Simulation summary

We ran DFT-r2SCAN on a (110)-oriented surface of cubic Laves phase YCo2 (Co termination above YCo) and found that its work function is 3.99 eV.
When a (111)-oriented surface of orthorhombic Ta3W (space group Cmmm) (a half-occupied layer of W termination above Ta) is calculated with DFT-r2SCAN, the outer atoms move out from slab middle (W) is -0.34 Å.
When Al replacing Ti in rhombohedral CaSc2TiO6 (space group R3) (in the growth limit that most favours this defect) is calculated with r2SCAN with HSE06 band edges (remark: further charges may be stable), the formation energy with Fermi level at valence band top (charge +1) is 1.24 eV, the formation energy with Fermi level at valence band top (charge 0) is 1.56 eV and the formation energy with Fermi level at valence band top (charge -1) is 2.72 eV.
Experimentally, Te2O5 (P21) has a density of 5.69 g/cm³. When monoclinic ditellurium pentoxide (space group P21) is calculated with DFT-r2SCAN, the energy above hull is 0.0 meV/atom, the cohesive energy is 3.68 eV/atom, the density is 5.58 g/cm³ and the formation energy with spin-orbit coupling is -0.982 eV/atom.